First-principles data

zinc blende Si0.5Ge0.5 by PW91 => calculated smallest direct gap 1.273 eV
cubic lanthanum aluminate [Pm-3m], ε_biax = +1% in the (001) plane by optB86b-vdW (remark: without LO-TO splitting) => top optical phonon 692 cm-1
TaNbP2 [Pmm2], -1.5% biaxial strain in the (010) plane, other dimensions held by MACE-MPA-0 (machine-learned potential) => energy relative to the unstrained cell 11.34 meV/atom, mean in-plane stress, positive in tension -8.280 GPa
ordered Ta0.125Nb0.875P [Fmm2] by PBEsol => calculated band gap 0.0 eV
CrTiZrN3 [Imm2], ε_biax = +2% in the (001) plane by PBE => net moment 0.4 μB/atom
InGaAl2P4 [P3m1], +3% biaxial strain in the (0001) plane by PW91 (remark: without LO-TO splitting) => top optical phonon 420 cm-1
MoNbAg2Al4 [Pmm2], ε_biax = -2.4% in the (100) plane by PET-MAD-S 1.6 (machine-learned potential) => volume 16 Å³/atom
half-Heusler HfNiSi by RPBE (remark: without LO-TO splitting) => top optical phonon 299 cm-1
Bi2Te3 [R-3m] by B3LYP => calculated smallest direct gap 0.912 eV; vs experimental value: smallest direct gap = 0.18 eV
InAl3Sb4 [Amm2], +1% uniaxial strain along [001] by GLLB-SC (remark: doubtful) => mean electron mass 0.16 m_e
sillimanite (Al2SiO5) by LDA (remark: doubtful: it includes the strain energy of another functional's geometry) => energy of formation -3.3 eV/atom; vs experimental value: formation enthalpy = -2586.1 kJ/mol (sillimanite, 298.15 K)
IrCo2Ni [P3m1], +1% uniaxial strain parallel to [1-100] by PBE => net moment 1.1 μB/atom
GaAlNSb [R3m] by PET-OMat-S (machine-learned potential) => elastic constant C11 115.8 GPa, elastic constant C12 54.66 GPa, elastic constant C13 45.91 GPa, elastic constant C33 75.21 GPa, elastic constant C44 -56.28 GPa
TaIrO4 [P21/c] by PBE (remark: doubtful: the gap is so narrow that the bands may be inverted) => hole mass (harmonic mean over directions) 1.057 m_e
NaAs [P4/mmm] by PET-MAD-S 1.6 (machine-learned potential) (remark: without LO-TO splitting) => top optical phonon 219 cm-1
HfWTi2O8 [Pm] by LAK (remark: doubtful) => density of states within about 0.4 eV of the Fermi level 0.398 states/eV per atom
Ti2CSi [Pmmn], at 3 GPa by PBEsol => density of states within about 0.2 eV of the Fermi level 0.376 states/eV per atom
ordered Cd0.5Zn0.5Te [P3m1] by r²SCAN => volume 32 Å³/atom
MnCr2O5 [Cmcm] by PBE+U => lattice constant a 3.912 Å, lattice constant b 9.667 Å, lattice constant c 9.607 Å
Ga2AlBAs4 [Pm], -0.75% uniaxial strain parallel to [100] by MACE-MPA-0 (machine-learned potential) => energy relative to the unstrained cell 0.262 meV/atom, uniaxial stress, positive in tension -0.533 GPa
Pb2CGe [R3m], [0001], [1-100] shear strain component = +3.6% by SCAN (remark: doubtful) => mean Fermi velocity 8.348 10⁵ m/s
HfSnTi2O8 [P2] by PBEsol => mean electron mass 1.24 m_e
boron nitride (BN) [Fmm2], under biaxial strain of +2.4% in the (010) plane, other dimensions fixed by GFN1-xTB (tight binding) => energy relative to the unstrained cell 33.35 meV/atom, mean in-plane stress, positive in tension 22.60 GPa
RuMnS4 [Cmmm] by r²SCAN (remark: not the ground state) => net moment 0.4 μB/atom
ScInN2 [P-6m2] by PBEsol => lowest optical phonon at the zone centre (negative if imaginary) 165.0 cm⁻¹
hexagonal tungsten carbide [P-6m2], ε_biax = +1% in the (0001) plane by PET-OMat-S (machine-learned potential) (remark: without LO-TO splitting) => top optical phonon 601 cm-1
AlB2-type molybdenum diboride, ε_biax = -2% in the (0001) plane by PBEsol (remark: without LO-TO splitting) => top optical phonon 943 cm-1
SC16 aluminum arsenide by GFN1-xTB (tight binding) => shear modulus (Hill average) 35.28 GPa, Young's modulus (Hill average) 90.00 GPa, elastic constant C11 115.2 GPa, elastic constant C12 42.66 GPa, elastic constant C44 34.63 GPa, Poisson's ratio (Hill average) 0.276; vs experimental value: AlAs (F-43m): shear modulus = 42.4 GPa, Young's modulus = 116 GPa; AlAs (zincblende, F-43m): Poisson's ratio = 0.3
rhombohedral BiAlO3, initial symmetry R3c by HSE06@PBE => calculated band gap 4.0 eV
layered α-lithium aluminate by LDA (remark: without LO-TO splitting) => top optical phonon 727 cm-1
NiZnSn2 [P-3m1] by PBE => density of states at the Fermi level 0.417 states/eV per atom, mean Fermi velocity 8.438 10⁵ m/s, shear modulus (Hill average) 33.49 GPa, Young's modulus (Hill average) 87.07 GPa, elastic constant C11 115.8 GPa, elastic constant C12 57.66 GPa
Se5S [P1], -2% uniaxial strain along [001] by HSE06@PBE => calculated band gap 1.7 eV